{"formula": "Si(100)-(2×1):H with one H per dimer atom", "case": "etch step (*O)(*Si)(*SiH)SiH + H(g) → (*O)(*SiH)SiH2 + *Si• (H• breaking the Si-Si back bond; O inserted in one of its back bonds), periodic slab with a lateral area of 1.18 nm²", "xc": "RPBE//r2SCAN+rVV10", "remark": "not checked against measurements", "product energy relative to the separated reactants [eV]": -1.40}
{"formula": "amorphous indium zinc oxide (2:1 In:Zn) with one O replaced by N", "case": "charge 0, with N bonded to Zn at 2.06 Å, Zn at 2.08 Å, In at 2.20 Å, In at 2.37 Å", "xc": "DFT (r2SCAN)", "remark": "a learned potential made the glass", "QTAIM charge of that N atom [e]": -1.22}